The reaction N-H* + Ta(NtBu)(NEtMe)3 → N-Ta(NtBu)(NEtMe)2* + HNEtMe (first ligand exchange) on θ-TaN(0001) with 1 ML NH on the bulk-continuation N sites (0.89 nm² cell) was studied in r²SCAN+rVV10 (remark: its electronic state is in doubt), where its d(Ta-N) of the new bond, product equals 2.49 Å.